a V_O carrying 2 extra H atoms near the HfSiO₄/Si(001) heterointerface (0.4 Å into the amorphous HfSiO4 from interface 1, the upper (001) face of Si against HfSiO4) was studied in HSE06 (remark: one site in one model; the passivant doesn't stay bonded at the defect; not checked against measurements), where its Eb relative to 2 free H atoms (positive if bound), at fixed charge q = 0 equals 4.42 eV, its binding energy relative to 2 free H atoms (positive if bound), Fermi level at mid-gap of Si equals 4.42 eV and its energy to remove 2 H atoms to the free-atom limit, Fermi level at the bottom of the Si conduction band equals 4.42 eV.